Computed values

crystal, symmetry, system, functional, remark, result
LaAg2Si2, I4/mmm, -, r2SCAN, -, formation energy per atom -0.49 eV atom⁻¹
Cd2Ni3Si, R-3m, on the lattice of Mg2Ni3Si, PET-OMat-S (machine-learned potential), -, lowest optical phonon frequency at Γ (imaginary shown as negative) 110.0 cm^-1
TiOsIrAl, F-43m, -, PBEsol, -, Hill shear modulus 149.6 GPa; Hill Young's modulus E_H 376.8 GPa; elastic stiffness c11 456.6 GPa; elastic stiffness c12 163.8 GPa; elastic stiffness c44 151.7 GPa; Poisson's ratio (Voigt–Reuss–Hill average) 0.260
Al5N2Sb2P, Cm, -, r2SCAN, doubtful, formation energy referenced to the Imm2 phases of Al5N2P3 and Al5N2Sb3 38.46 meV atom⁻¹